Computed values

1. cubic ordered Mg$_{0.25}$Zn$_{0.75}$Se [P-43m, #215], substitutional Si impurity at the Se site, ordered alloy: r2SCAN with HSE06 band edges (remark: a further charge may be stable) upper limit of the stable charge-state range 4 e
2. 4H-silicon carbide, pair made of a Si-on-C antisite defect and a substitutional N impurity at the C site, 4H polytype, charge 0, spin 1/2, on the hexagonal site of C and the quasi-cubic site of C, about Cs symmetry, nucleus: Si with 4 Si at 2.15 to 2.19 Å, part of the defect, 2.17 Å from the atom with the most spin: r2SCAN on HSE06 geometries (remark: this charge is never the stable one) net unpaired spin inside the atomic Voronoi polyhedron 0.007 electrons
3. gas-phase dissociation AlMe3(NMe3) → AlMe3 + NMe3: CCSD(T)//ωB97X-D3(BJ) (remark: not checked against measurements) BDE at 0 K 1.24 eV
4. m-hafnium dioxide, pair made of a substitutional Y impurity at the Hf site and a substitutional Sn impurity at the Hf site, charge 0, spin 1/2, about C1 symmetry, nucleus: O with 3 Hf at 2.04 to 2.13 Å, 2.77 Å from the atom with the most spin: HSE06 hybrid DFT isotropic part of the ¹⁷O hyperfine tensor -3.74 MHz, A$_{dip}$(¹⁷O) (A∥ = A$_{iso}$ + 2A_dip) -4.09 MHz, ¹⁷O quadrupole coupling constant 0.80 MHz, quadrupolar asymmetry parameter η$_{Q}$ 0.71, net unpaired spin inside the atomic Voronoi polyhedron 0.022 electrons, spin-up minus spin-down s occupation in the atom's PAW sphere 0.001 electrons
5. W(CH3)Br4(a) → WBr4(a) + CH3(a) on the tungsten (110) surface: harmonic transition-state theory on RPBE//rev-vdW-DF2 (remark: the saddle has no imaginary mode on a rigid slab; further bonds break past the saddle) log10 k$_{f}$(200 °C) in s⁻¹ 12.0, log10 k$_{f}$(300 °C) in s⁻¹ 12.0, log10 k$_{f}$(400 °C) in s⁻¹ 12.1
6. α-cristobalite SiO2(101) with 4.9 single silanols per nm², C atom (in a molecule with no bond to the surface; bonded to 3 H and C) of intact adsorbed (1,3-cyclohexadiene)(methylcyclopentadienyl)iridium, coverage 0.61 per nm²: r2SCAN on r2SCAN+rVV10 geometries Bader effective charge of carbon in the ground state 0.02 e, Bader atomic charge q(C) in the core-hole final state, hole charge counted -1.12 e, increase in the adsorbate's Bader electron population with the core hole (an overestimate of the charge transfer) 0.04
7. aqueous Ge-Si scission with HF$_{2}$⁻ as the etching species (GeH$_{2}$(SiH$_{3}$)-SiH$_{3}$ cluster for SiGe), 6 more waters included explicitly, 1 mol dm⁻³ etchant, proceeds directly with no adduct: PBE0-D3(BJ)/SMD//B3LYP-D4 (remark: this method missed its lab check) Gibbs free energy of the reactant complex relative to the separated reactants at 25 °C 27.7 kJ/mol, Gibbs energy of the transition state relative to the separated reactants (Si-F forms, Ge-F forms, Ge-Si breaks and H transfer, 25 °C) 166.0 kJ/mol, relative Gibbs energy of the post-reaction complex (25 °C, separated reactants as zero) 45.6 kJ/mol
8. bare Si$_{0.5}$Ge$_{0.5}$(100) in the p(2×2) buckled-dimer reconstruction, Ru atom (bonded to 8 C, and to Si and Ge of the surface) of intact adsorbed RuCp2, θ = 0.82 nm⁻²: r2SCAN+rVV10 (remark: one random arrangement of the alloy; partly dissociated, with a bond stretched by over 18%) length of the shortest ruthenium–carbon bond 2.11 Å, longest Ru–C bond length 2.28 Å, d(Ru–Si_surf) 2.50 Å, d(Ru–Ge_surf) 2.57 Å, height z (z = 0 at the top heavy atom of the adsorbate-free surface) 1.6 Å
9. BCl$_{3}$ adsorbed on α-Al$_{2}$O$_{3}$(1-102) fluorinated to 8.2 terminal (μ1) F and 8.2 bridging F per nm², undissociated, 0.82 molecules/nm²: r2SCAN+rVV10 (remark: the surface is metastable, as it has a lower form; a bond of the surface opens) length of the shortest adsorbate-to-surface Cl-Al bond 2.37 Å, largest adsorption-induced change in B-Cl bond length 0.102 Å
10. cubic BAs [F-43m], vacancy of As next to interstitial H, charge +1, C3v symmetry, local vibrational mode: the highest of 3 found about its light atoms, mainly a stretch of B-H: r2SCAN meta-GGA fractional contribution of the defect's hydrogen atom to the kinetic energy of the mode 0.92, kinetic energy distribution (KED) fraction for one boron atom 1.20 Å from the defect's hydrogen 0.08, vibration angle of the defect's H atom from a ⟨111⟩ direction 0 deg
11. CoSi(100) slab with one Zr atom substituted at the Co site 3.0 Å below its Co/Si-terminated surface: RPBE on rescaled rev-vdW-DF2 geometries (remark: the same calculation in rev-vdW-DF2 missed its lab check on pure metals) segregation energy relative to the equivalent site 4.3 Å below the surface (negative if this site is favored) -1.11 eV
12. bare Co(0001) surface, C atom (in C5MoO5; bonded to O and Mo, and to 3 Co of the surface) of the adsorbed product of the step Mo(CO)6 → Mo(CO)5* + CO*, θ = 1.19 nm⁻²: r2SCAN+rVV10 (remark: the product may have lower forms) d(C–O) 1.22 Å, d(C–Mo) 2.14 Å, minimum C–Co bond distance to the substrate 2.00 Å, longest C–Co(surf) bond length 2.25 Å, height z (z = 0 at the top heavy atom of the adsorbate-free surface) 1.7 Å
13. cubic titanium monocarbide [Fm-3m, #225], vacancy-assisted Na migration, replacing titanium, with a titanium-site vacancy as its partner: PBEsol on r2SCAN geometries (remark: not checked against measurements) E$_{b}$(solute–vacancy), with E$_{b}$ > 0 for attraction 2.35 eV
14. monoclinic Al$_{7}$BN$_{8}$ [Cm, #8], substitutional Au impurity at the Al site, alloy with ordered site occupancy, 4b crystallographic site with 4 adjacent nitrogen atoms, 1.90 Å away on average: DD-RSH-CAM (remark: a further charge may be stable) upper limit of the stable charge-state range 2 e, lowest charge state that is stable -2 e
15. one H atom filling a monovacancy 5.2 Å beneath the Rh(110) surface, vacancy formation included, H at the side of the vacancy: RPBE on rescaled rev-vdW-DF2 geometries (remark: the same calculation in rev-vdW-DF2 missed its lab check on pure metals) E$_{subst}$(H_Rh) relative to ½ H$_{2}$(g) and Rh(s) 1.53 eV
16. Se replacing a dangling-bond N atom whose three back-bonds go to Ga, near the Al$_{2}$SiO$_{5}$/GaN(0001) interface, depth 1.2 Å in the GaN, N-polar (000-1) face against Al$_{2}$SiO$_{5}$, interface 2: r2SCAN meta-GGA (remark: one site in one model; a metastable level in HSE06; includes a wider rearrangement of the stack; the carrier is trapped on other atoms nearby; the same calculation in HSE06 missed its lab check) Fermi level position above the GaN VBM where the stable charge state changes between +1 and 0 0.38 eV